## C1 Ge1 Si6 in Cm, No. 8
SevenNet-l3i5 (machine-learned potential) results
energy of mixing from GeSi3 and CSi3 in the Cm structure: 116.8 meV/atom

## NaCl-type gallium(III) nitride, (001) surface, 6.4 Å film
hybrid DFT (HSE06) results
calculated smallest direct gap: 2.276 eV
expt.: bulk GaN (hexagonal, P63mc): band gap 3.4 eV

## Al1 As1 K2 Na1 P1 in Ima2, No. 46
DFT-PBEsol results
electron effective mass: 0.17 m_e

## S1 Se2 Zn3 in P3m1, No. 156, neutral vacant zinc site (VZn) (next to 1 S and 3 Se), 24-atom cell
PBEsol+D3(BJ)+U results
remark: doubtful: the moment doesn't fit the electron count, so bands are partly filled on this k-mesh
calculated widest gap near the Fermi level: 1.745 eV
calculated gap between filled and empty levels: 0.000 eV

## silver chromium diselenide in R3m, No. 160, copper atom occupying a silver lattice site (CuAg), 1 in 7
DFT-PBEsol results
net spin moment of the cell: 21 μB
largest spin moment on one atom: 2.936 μB

## ZrNbFe4 in F-43m, neutral Zr-on-Fe antisite, 24-atom cell, from the pure elements
PET-OMat-S (machine-learned potential) results
formation energy: 1.53 eV

## C16 Zr2Fe, (101) surface, 10.4 Å film
DFT (r2SCAN) results
density of states within about 0.2 eV of the Fermi level: 1.092 states/eV per atom

## 1T-tantalum(IV) selenide, titanium atom occupying a tantalum lattice site (TiTa), under -3% of biaxial strain in the (0001) plane, 1 in 9
PET-MAD-S 1.6 (machine-learned potential) results
remark: doubtful: it includes the strain energy of another functional's geometry
substitution energy: -1.19 eV

## Mo1 N2 Ta1 in P6_3/mmc, No. 194
DFT-PBE results
lattice constant a: 2.911 Å
lattice constant c: 11.50 Å
density: 12.01 g/cm³
mean distance to the nearest neighbour: 2.205 Å
shortest distance between two atoms: 2.199 Å

## In1 N2 Sc1 in Cm, No. 8, (010) surface, 8.9 Å film
PBE0 results
calculated smallest direct gap: 2.934 eV

## Ag, (0001) film, about 12 Å thick, with Cu for the outermost Ag
DFT-PBEsol results
work function: 4.60 eV

## orthorhombic perovskite strontium zirconium oxide in Pnma, No. 62, (001) surface, 8.7 Å film
DFT-PBE results
mean distance to the nearest neighbour: 2.132 Å
distance between the film's outermost nuclei: 7.682 Å
shortest distance between two atoms: 1.931 Å

## Mo1 Te4 W1 in P2_1/m, No. 11
PBE+D3(BJ) results
volume: 24.3 Å³/atom

## Al4 Cu1 Ru1 in P4/mmm, No. 123, neutral vacant copper site (VCu), 24-atom cell
DFT-PBEsol results
mean outward shift of the defect site's first shell of neighbours: -0.040 Å
largest shift of a host atom: 0.062 Å

## Hf1 O4 Zr1 in P2/c, No. 13, (001) surface, 5.3 Å film
HSE06@PBE results
calculated smallest direct gap: 5.532 eV

## Al5 As3 Ga1 N3 in P3m1, No. 156, neutral antisite aluminum on the arsenic sublattice (AlAs) (next to 1 Al and 3 Ga), 48-atom cell, from the pure elements
DFT-PBEsol results
formation energy: 1.30 eV

## Al2 Li1 Na1 O4 in C222_1, No. 20
DFT-PBE results
volume: 11.9 Å³/atom

## Al1 N1 Sc3 in Pm-3m, No. 221, neutral antisite aluminum on the nitrogen sublattice (AlN), 40-atom cell
DFT-PBEsol results
density of states within about 0.4 eV of the Fermi level: 0.470 states/eV per atom

## Al2 As1 P1 in P3m1, No. 156, (11-20) surface, 7.9 Å film
DFT-PBEsol results
mean distance to the nearest neighbour: 2.359 Å
distance between the film's outermost nuclei: 6.530 Å
shortest distance between two atoms: 2.309 Å

## anduoite (ruthenium diarsenide), (100) surface, 8.1 Å film
DFT (LDA) results
work function: 5.04 eV

## 2H-tungsten telluride, phosphorus atom occupying a tellurium lattice site (PTe), 25% P
r²SCAN+rVV10 results
calculated gap between filled and empty levels: 0.000 eV

## Ge1 Sb7 Zr4 in Pm, No. 6, neutral vacant antimony site (VSb) (site 2 of 7), 24-atom cell, from the pure elements
MACE-MPA-0 (machine-learned potential) results
formation energy: 2.09 eV

## NaCl-type barium monoxide, (110) surface, 11.7 Å film
DFT-PBEsol results
electron affinity: 1.04 eV
expt.: BaO (Fm-3m): electron affinity 1 eV (single crystal, approximate value, optical)

## zinc-blende ZnTe, (110) surface, 10.6 Å film
HSE06@PBE results
electron affinity: 3.09 eV
expt.: ZnTe (zincblende, F-43m): electron affinity 3.53 eV (300 K)

## Co1 Ge1 Ir1 Si1 in P2_1, No. 4, (001) surface, 14.1 Å film
DFT-PBEsol results
surface energy: 1.66 J/m2

## rhombohedral LN in R3c, No. 161
DFT (r2SCAN) results
calculated band gap: 3.95 eV
expt.: optical gap 3.78 eV (ferroelectric, direct, optical absorption)

## Al1 As1 In1 Sb1 in R3m, No. 160, (11-20) surface, 6.5 Å film
optB88-vdW results
electron affinity: 4.88 eV

## N3 Nb1 Zr2 in Immm, No. 71, (010) surface, 4.5 Å film
DFT-PBE results
remark: doubtful
density of states within about 0.2 eV of the Fermi level: 0.519 states/eV per atom

## defect chalcopyrite zinc gallium telluride, cadmium atom occupying a gallium lattice site (CdGa) (site 1 of 2), 1 in 10
rev-vdW-DF2 results
remark: doubtful: it includes the strain energy of another functional's geometry
substitution energy: 0.56 eV

## Al3Sb2P in I-4m2, (100) surface, 8.5 Å film
DFT-PBE results
mean distance to the nearest neighbour: 2.523 Å
distance between the film's outermost nuclei: 7.031 Å
shortest distance between two atoms: 2.356 Å

## ZnHfO3 in R3c, (11-20) surface, 5.3 Å film
DFT-PBEsol results
surface energy: 1.40 J/m2

## CoAl in R-3m, (10-10) surface, 5.4 Å film
DFT-PBEsol results
magnetic moment: 0.40 μB/atom